Zn2Cd2Se3Te (Pm) | SCAN (remark: doubtful: it includes the strain energy of another functional's geometry) | formation enthalpy: -0.6 eV atom⁻¹
sodium lanthanum sulfide (R-3m) | PBEsol+D3(BJ) | formation enthalpy: -2.0 eV atom⁻¹
SrBaI2Cl2 (R3m) | DFT (PBEsol) | formation enthalpy: -2.2 eV atom⁻¹
CuIn2Au2Sb (R3m) | hybrid DFT (HSE06) | formation enthalpy: -0.1 eV atom⁻¹
Pd5FePt2 (I4/mmm) | TPSS (remark: doubtful: it includes the strain energy of another functional's geometry) | formation enthalpy: -0.1 eV atom⁻¹
AlRh3 (I4/mmm) | DFT (LDA) | formation enthalpy: -0.5 eV atom⁻¹
TlSc2O4F (C2/m) | SevenNet-0 (machine-learned potential) | formation enthalpy: -2.6 eV atom⁻¹
Cd3ZnCa4Si4 (Imm2) | vdW-DF-C09 (remark: doubtful: it includes the strain energy of another functional's geometry) | formation enthalpy: -0.4 eV atom⁻¹
ZnRh2Ba2 (Immm) | DFT (r2SCAN) | formation enthalpy: -0.3 eV atom⁻¹
Ti4GaSiN2 (P-6m2) | DFT (LDA) (remark: doubtful: it includes the strain energy of another functional's geometry) | formation enthalpy: -1.5 eV atom⁻¹
Al3P2Sb (Cm) | DFT (r2SCAN) | formation enthalpy: -0.5 eV atom⁻¹
Al5N2Sb3 (Imm2) | PET-OMat-S (machine-learned potential) | formation enthalpy: -0.3 eV atom⁻¹
KNaTa2O6 (Fm-3m) | DFT (PBEsol) | formation enthalpy: -2.7 eV atom⁻¹
AgHg2InSe3S (Cm) | DFT (PBEsol) | formation enthalpy: -0.3 eV atom⁻¹
Pt2Si (Immm) | DFT (PBEsol) | formation enthalpy: -0.5 eV atom⁻¹ [measured: Pt2Si (I4/mmm): formation enthalpy = -213 kJ/mol (298 K)]
InScSb2Se2Te4 (Pm) | rVV10 | formation enthalpy: -0.5 eV atom⁻¹
In2SnTi5O2 (I4/mmm) | DFT (LDA) (remark: doubtful: it includes the strain energy of another functional's geometry) | formation enthalpy: -1.2 eV atom⁻¹
Pd5Pb (R32) | DFT (r2SCAN) | formation enthalpy: -0.2 eV atom⁻¹
NbCu2Al (P4mm) | MACE-MPA-0 (machine-learned potential) | formation enthalpy: -0.2 eV atom⁻¹
ZnTlF6 (P-1) | r2SCAN+D3(BJ)+SOC (remark: doubtful: it includes the strain energy of another functional's geometry) | formation enthalpy: -1.9 eV atom⁻¹
AgSbSn (Amm2) | DFT (r2SCAN) | formation enthalpy: 0.2 eV atom⁻¹
ZnAuPdZr (F-43m) | DFT (r2SCAN) | formation enthalpy: -0.6 eV atom⁻¹
LaCu2Sn3 (P6/mmm) | MACE-MPA-0 (machine-learned potential) | formation enthalpy: -0.2 eV atom⁻¹
ZnAl2Se4 (I-4) | DFT (LDA) | formation enthalpy: -0.8 eV atom⁻¹